DFT results

At the r2SCAN level, Rh3YAs2 (space group C2/m) shows a shear elastic modulus of 68 GPa and an elastic modulus (E) of 181 GPa.
At the r2SCAN level, ZnCaSr (space group P4/nmm) shows a shear elastic modulus of 14 GPa and an elastic modulus (E) of 35 GPa.
According to r2SCAN, Al8Fe4La (space group I4/mmm) has a shear elastic modulus of 80 GPa and an elastic modulus (E) of 192 GPa.
According to r2SCAN, IrCaP (space group I4_1md) has a shear elastic modulus of 44 GPa and an elastic modulus (E) of 118 GPa.
At the r2SCAN level, Zr2Se (space group P6_3/mmc) shows a shear elastic modulus of 55 GPa and an elastic modulus (E) of 142 GPa.
According to r2SCAN+rVV10, InBi4Se7 (space group C2/m) has a shear elastic modulus of 16 GPa and an elastic modulus (E) of 41 GPa.
At the r2SCAN level, ZrSiPo (space group P4/nmm) shows a shear elastic modulus of 27 GPa and an elastic modulus (E) of 67 GPa.
At the r2SCAN level, BeNi7Si16 (space group Fm-3m) shows a shear elastic modulus of 49 GPa and an elastic modulus (E) of 132 GPa.
At the r2SCAN+D4 level, ZnTe (space group P4/nmm) shows a shear elastic modulus of 13 GPa and an elastic modulus (E) of 33 GPa. In the lab, ZnTe (F-43m) shows a shear modulus of 23.5 GPa. In the lab, ZnTe (zincblende, F-43m) shows a Young's modulus of 64 GPa (isotropic polycrystal average).
At the r2SCAN level, SrMgO2 (space group Pnma) shows a shear elastic modulus of 47 GPa and an elastic modulus (E) of 113 GPa.
At the r2SCAN level, Ga2CaB2O7 (space group Cmcm) shows a shear elastic modulus of 37 GPa and an elastic modulus (E) of 98 GPa.
At the r2SCAN level, SrAu2Ga2 (space group P4/nmm) shows a shear elastic modulus of 24 GPa and an elastic modulus (E) of 65 GPa.
According to r2SCAN+rVV10, Cd4MgTe5 (space group I-4m2) has a shear elastic modulus of 13 GPa and an elastic modulus (E) of 36 GPa.
According to r2SCAN, Ir7HoSr24O48 (space group P-1) has a shear elastic modulus of 46 GPa and an elastic modulus (E) of 120 GPa.
According to r2SCAN, Co20V3B6 (space group Fm-3m) has a shear elastic modulus of 117 GPa and an elastic modulus (E) of 301 GPa.
At the r2SCAN level, HgCu2SiSe3S (space group Cm) shows a shear elastic modulus of 27 GPa and an elastic modulus (E) of 71 GPa.
At the r2SCAN+rVV10 level, Ba2Nb2TeO10 (space group Pbca) shows a shear elastic modulus of 48 GPa and an elastic modulus (E) of 121 GPa.
At the r2SCAN level, half-Heusler SnNiTh shows a shear elastic modulus of 53 GPa and an elastic modulus (E) of 136 GPa.
At the r2SCAN+rVV10 level, Bi2Pb5Te8 (space group P-3m1) shows a shear elastic modulus of 23 GPa and an elastic modulus (E) of 57 GPa.
According to r2SCAN, MnV2O4 (space group Fd-3m) has a shear elastic modulus of 47 GPa and an elastic modulus (E) of 129 GPa.
According to r2SCAN, Rb2TiSi3O9 (space group P63/m) has a shear elastic modulus of 56 GPa and an elastic modulus (E) of 135 GPa.
According to r2SCAN, BiCa2K3O6 (space group C2/m) has a shear elastic modulus of 45 GPa and an elastic modulus (E) of 112 GPa.
At the r2SCAN+U level, Ba2CoTeO6 (space group C2/m) shows a shear elastic modulus of 59 GPa and an elastic modulus (E) of 151 GPa.
According to r2SCAN, Ru2GdSi2 (space group I4/mmm) has a shear elastic modulus of 87 GPa and an elastic modulus (E) of 220 GPa.
At the r2SCAN level, Tc4YP2 (space group Cmmm) shows a shear elastic modulus of 125 GPa and an elastic modulus (E) of 310 GPa.
According to r2SCAN+rVV10, SnTiS3 (space group Pnma) has a shear elastic modulus of 23 GPa and an elastic modulus (E) of 56 GPa.
According to r2SCAN+rVV10, AlNa3K6Sb4 (space group P6_3/mmc) has a shear elastic modulus of 12 GPa and an elastic modulus (E) of 30 GPa.
At the r2SCAN+rVV10 level, Mg2Sn2As3P (space group C2) shows a shear elastic modulus of 26 GPa and an elastic modulus (E) of 67 GPa.
According to r2SCAN, Ga5Ni2Y (space group Immm) has a shear elastic modulus of 53 GPa and an elastic modulus (E) of 137 GPa.
According to r2SCAN, Zn4TeS3 (space group P-43m) has a shear elastic modulus of 32 GPa and an elastic modulus (E) of 83 GPa.
According to r2SCAN, Mo2V2C3 (space group C2/m) has a shear elastic modulus of 166 GPa and an elastic modulus (E) of 409 GPa.
At the r2SCAN+rVV10 level, CdCu2GeSe3S (space group Cm) shows a shear elastic modulus of 25 GPa and an elastic modulus (E) of 68 GPa.